We ran SCAN+rVV10 on Mg2HfZrSb4 [P2/m] and found that its D(E) averaged from about 0.2 eV below to about 0.2 eV above EF is 0.256 states/eV per atom.
When strontium zinc oxide (SrZnO2) [P4/mmm, No. 123] is calculated with DFT (PBEsol), the D(E) averaged from about 0.2 eV below to about 0.2 eV above EF is 0.088 states/eV per atom, the modulus of rigidity (Hill average) is 58.58 GPa, the VRH Young's modulus is 149.1 GPa, the elastic stiffness constant C11 is 221.5 GPa, the elastic stiffness constant C12 is 145.6 GPa and the elastic stiffness constant C13 is 35.32 GPa.
When the Au-Cu-In compound Au2CuIn4 [C2/m, No. 12] (external pressure of 1 GPa) is calculated with DFT-LDA, the D(E) averaged from about 0.2 eV below to about 0.2 eV above EF is 0.368 states/eV per atom.
We ran rSCAN on the cesium magnesium lead phosphide Cs2MgPbP2 [P-4m2, No. 115] and found that its D(E) averaged from about 0.2 eV below to about 0.2 eV above EF is 0.195 states/eV per atom.
We ran HSE06 hybrid DFT on HfCuPb [P63/mmc] (on the lattice of HfCuSn) and found that its D(E) averaged from about 0.2 eV below to about 0.2 eV above EF is 0.225 states/eV per atom.
When the magnesium scandium tungsten oxide Mg2ScWO6 [C2/m, No. 12] is calculated with DFT (PBEsol) (remark: doubtful: a missing or small moment may come from starting with too little spin, or none), the D(E) averaged from about 0.2 eV below to about 0.2 eV above EF is 0.433 states/eV per atom.
When W2RuPt [P4/mmm] is calculated with DFT (PBEsol) (remark: doubtful), the D(E) averaged from about 0.2 eV below to about 0.2 eV above EF is 0.477 states/eV per atom.
We ran DFT (PBEsol) on the copper silicide Cu4Si [I4/m, No. 87] and found that its D(E) averaged from about 0.2 eV below to about 0.2 eV above EF is 0.258 states/eV per atom, its modulus of rigidity (Hill average) is 55.45 GPa, its VRH Young's modulus is 149.9 GPa, its elastic stiffness constant C11 is 234.4 GPa, its elastic stiffness constant C12 is 137.7 GPa and its elastic stiffness constant C13 is 140.7 GPa.
When the Pd-Ag compound Pd4Ag5 [C2/m, No. 12] (-0.75% (001) biaxial strain) is calculated with MS0, the D(E) averaged from about 0.2 eV below to about 0.2 eV above EF is 0.371 states/eV per atom.
We ran HLE17 on PdCo3SiGe3 [Cm, No. 8] (-2.4% (100) biaxial strain) and found that its D(E) averaged from about 0.2 eV below to about 0.2 eV above EF is 0.510 states/eV per atom.
We ran r2SCAN meta-GGA on the strontium copper hydride Sr2CuH6 [P-3m1, No. 164] and found that its D(E) averaged from about 0.2 eV below to about 0.2 eV above EF is 0.208 states/eV per atom.
When the Mo-Pd compound MoPd8 [I4/mmm, No. 139] (-0.75% (001) biaxial strain) is calculated with r2SCAN+SOC (remark: doubtful: the average over energy may be far from the value at the Fermi level itself, and can even change the other way), the D(E) averaged from about 0.2 eV below to about 0.2 eV above EF is 0.776 states/eV per atom.